LuAgS2 in R-3m | HSEsol | calculated band gap 2.96 eV
PdSc2O2S2 in C2/m, No. 12 | GW (G₀W₀@r2SCAN) | calculated band gap 1.80 eV